Calculated properties

Formula, System, Method, Remark, Result
the reaction Mo(PhEt)* + O* → Mo(cyclo[C(CHCH3)CHCHCHCHCH])* + OH* on Mo(111), PhEt: ethylbenzene, harmonic transition-state theory on RPBE//rev-vdW-DF2, -, "base-10 logarithm of the per-site forward rate constant in s⁻¹ at 200 °C and unit coverages 2.1; base-10 logarithm of the per-site forward rate constant in s⁻¹ at 300 °C and unit coverages 3.8; base-10 logarithm of the per-site forward rate constant in s⁻¹ at 400 °C and unit coverages 5.1; log₁₀(k_−1/s⁻¹), reverse step, per site with θ = 1 for each reacting adsorbate, T = 300 °C 7.0"
reaction Ru(cymene)(chd)* → Ru(cyclo[C(CH(CH3)2)CHCHC(CH2)CHCH])(chd)* + H* on Ru(0001) precovered with 3.8 NH per nm², "1.59 nm² cell, chd: 1,3-cyclohexadiene, cymene: p-cymene", harmonic transition-state theory on optB88-vdW//rev-vdW-DF2, "the same calculation in rev-vdW-DF2 missed its lab check on clean surfaces' barriers; may be too fast, as any rise to the separated fragments isn't counted", log₁₀ of the forward rate constant k_f (s⁻¹) at 200 °C 6.8; log₁₀ of the forward rate constant k_f (s⁻¹) at 300 °C 7.8; log₁₀ of the forward rate constant k_f (s⁻¹) at 400 °C 8.6